Computed values

| crystal | space group | case | functional | remark | result |
|---|---|---|---|---|---|
| In2GaBSb4 | Pmm2, #25 | Cd incorporated on the In sublattice, on 1 of 8 sublattice sites | r2SCAN+SOC | doubtful: it includes the strain energy of another functional's geometry | substitutional energy 0.37 eV |
| MnPdTe4 | - | (010) thin film, film thickness ca. 8 Å, Miller–Bravais indices {11-20} in the hexagonal parent, Fe substitution at the outermost Mn positions | HSE12s | doubtful: this k-mesh is coarse for a metal | work function φ 4.96 eV |